Calculated properties

When RbKZrO3 (space group C2/c) is calculated with r2SCAN, the hull distance is 8 meV/atom, the cohesion energy is 5.31 eV per atom and the ρ_calc is 3.77 g/cm^3. We ran r2SCAN on HfOsP (space group P-62m) and found that its D(E_F) is 0.62 per eV per atom. When Pr4O4(AsO4)Br (space group P42/m) is calculated with r2SCAN, the density of states effective mass for electrons is 0.47 m_0, the N_C (300 K) is 8.1e+18 cm^-3, the CB1–CB2 separation is 0.36 eV, the m_h* is 4.9 m_0, the hole density-of-states effective mass is 12 m_0 and the effective DOS N_v (T = 300 K) is 1e+21 cm^-3. When RuAsO4 (space group I41md) is calculated with r2SCAN, the 400–700 nm absorption cross section per volume of a sphere in water in the small-particle limit is 13 μm²/μm³ and the 700–1350 nm absorption cross section per volume of a sphere in water in the small-particle limit is 6.1 μm²/μm³. When Ru5Sn7 (space group I4mm) is calculated with r2SCAN, the bulk modulus of elasticity is 142 GPa. We ran r2SCAN+rVV10 on La4GaSe3 (space group Pm-3m) and found that its shear modulus is 39.3 GPa, its Young's modulus is 99.1 GPa, its Poisson coefficient is 0.26, its ρ_calc is 6.23 g/cm^3, its bulk modulus of elasticity is 68.6 GPa and its universal elastic anisotropy (A_U) is 1.6. When SrSn2Se3 (space group Immm) is calculated with r2SCAN+rVV10, the Sn–Se nearest-neighbor distance is 3.02 Å and the Sr–Se nearest-neighbor distance is 3.04 Å. We ran r2SCAN on MnFeIrGe (space group Pmn21) and found that its magnetization M is 0.00 μ_B/atom. When Y2TiPt3Ge4 (space group P-4m2) is calculated with r2SCAN, the 400–700 nm absorption cross section per volume of a sphere in water in the small-particle limit is 16 μm²/μm³ and the 700–1350 nm absorption cross section per volume of a sphere in water in the small-particle limit is 5.8 μm²/μm³. We ran r2SCAN on LaAu2Al2 (space group I4/mmm) and found that its ΔE_f is -0.83 eV per atom. When Ce2PuZrN4 (space group P2/m) is calculated with r2SCAN, the magnetization M is 0.00 μ_B/atom. We ran r2SCAN on AgBiOSe (space group Pca21) and found that its mean atomic volume is 19.2 Å^3/atom. We ran r2SCAN on MgP (space group P42/mnm) and found that its ΔE_f is -0.64 eV per atom. When C26H16F8P2 (space group P-1) is calculated with r2SCAN+rVV10, the [1−10]-direction electron mass is 3.6 m_0, the electron mass 13° off the [110] direction is 9.1 m_0 and the conduction-band effective mass normal to the (001) plane is 15 m_0. We ran r2SCAN+rVV10 on TlBiSnTe3 (space group P21/m) and found that its principal component of the electric field gradient at the tin site is -9.89 ×10²¹ V/m² and its η_Q(Sn) is 0.86. We ran r2SCAN on AgPdV2S4 (space group P-3m1) and found that its single-crystal elastic constant C11 is 122 GPa, its single-crystal elastic constant C12 is 12.3 GPa, its single-crystal elastic constant C13 is 52.1 GPa, its single-crystal elastic constant C33 is 362 GPa, its single-crystal elastic constant C44 is 19.3 GPa and its single-crystal elastic constant C14 is 0.1 GPa. We ran r2SCAN on CoPaNpS4 (space group P-1) and found that its ΔE_f is -1.61 eV per atom. When YInAl2 (space group P4/mmm) is calculated with r2SCAN, the intraband plasma frequency is 5.95 eV, the RMS Fermi velocity is 9.32 ×10⁵ m/s, the figure of merit ρ_0λ is 14.0 ×10⁻¹⁶ Ω m², the minimum unscreened plasma frequency is 5.71 eV, the maximum plasma frequency is 6.40 eV and the resistivity–mean free path product along the best axis is 11.8 ×10⁻¹⁶ Ω m². When K3Tb2DyO6 (space group C2/m) is calculated with r2SCAN, the electron band mass is 0.67 m_0. When Na2ZnSiO4 (space group Pna21) is calculated with r2SCAN, the average Bader volume of Na is 8.7 Å³, the average Bader volume of Zn is 11.1 Å³, the average Bader volume of Si is 2.9 Å³ and the average Bader volume of O is 17.2 Å³. We ran r2SCAN+rVV10 on C3H3InO6 (space group P63) and found that its average Bader volume of In is 12.1 Å³, its average Bader volume of H is 5.4 Å³, its average Bader volume of C is 6.3 Å³ and its average Bader volume of O is 16.2 Å³. We ran r2SCAN on Ni2Cu2Zn (space group C2/m) and found that its intraband plasma frequency is 5.78 eV, its RMS Fermi velocity is 4.96 ×10⁵ m/s, its figure of merit ρ_0λ is 7.99 ×10⁻¹⁶ Ω m², its minimum unscreened plasma frequency is 5.57 eV, its maximum plasma frequency is 6.11 eV and its resistivity–mean free path product along the best axis is 7.63 ×10⁻¹⁶ Ω m². We ran r2SCAN on La5CS4 (space group I4/m) and found that its 400–700 nm absorption cross section per volume of a sphere in water in the small-particle limit is 17 μm²/μm³ and its 700–1350 nm absorption cross section per volume of a sphere in water in the small-particle limit is 26 μm²/μm³. We ran r2SCAN+rVV10 on C26H28N6O4S2 (space group P-1) and found that its mean atomic volume is 9.2 Å^3/atom.